Co₂NiGa₃ (#164), (101̄0) surface plane, thickness t = 7.0 Å; DFT (r2SCAN); calculated VBM–CBM gap 0.00 eV